We ran r2SCAN+rVV10 on UAt4 (space group C2/m, No. 12) and found that its ⟨V_Bader⟩(U) is 23.1 Å³ and its ⟨V_Bader⟩(At) is 51.7 Å³.
We ran DFT (r2SCAN) on Cu2MnInS4 (space group I-42m, No. 121) and found that its magnetic moment at the Cu site is -0.16 μB, its magnetic moment at the Mn site is 3.96 μB and its magnetic moment at the S site is -0.04 μB.
We ran r2SCAN shifted to the HSE06 gap + spin-orbit coupling on Bi3Ga5O12 (space group Ia-3d, No. 230) and found that its static index of refraction (electronic only) is 2.23, its clamped-ion dielectric permittivity ε(∞) is 4.99, its optical constant n at 589 nm is 2.32, its Abbe coefficient is 19, its direct absorption onset at α = 1 μm⁻¹ is 3.97 eV and its calculated onset energy in excess of the band gap E_g is 0.15 eV.
When Ce2NCl2F (space group Ibam, No. 72) is calculated with r2SCAN+U, the ⟨V_Bader⟩(Ce) is 19.2 Å³, the ⟨V_Bader⟩(N) is 13.8 Å³, the ⟨V_Bader⟩(Cl) is 27.2 Å³ and the ⟨V_Bader⟩(F) is 12.4 Å³.
When La2NiP (space group Cmcm, No. 63) is calculated with r2SCAN+rVV10, the K_0 is 58 GPa.
We ran DFT (r2SCAN) on CaPt4Ga6 (space group P-6m2, No. 187) and found that its K_0 is 136 GPa.
We ran r2SCAN+U on Sr2CuOsO6 (space group I4/m) and found that its shortest Os–O distance is 1.91 Å, its shortest Cu–O distance is 1.97 Å and its shortest Sr–O distance is 2.60 Å.
When PdRhSe3 (space group R-3) is calculated with DFT (r2SCAN), the worst-axis resistivity scaling figure of merit ρ_0 × λ is 21.7 ×10⁻¹⁶ Ω m².